Formula & Space group & Theory & Remark & Energy relative to the composition-weighted average of Ti$_2$Cu and Ti$_2$Cd in their I4/mmm forms [meV/atom] \\
\hline
Ti-Cd-Cu compound Ti$_4$CdCu & Cmmm & optB88-vdW & doubtful: it includes the strain energy of another functional's geometry & 52.34 \\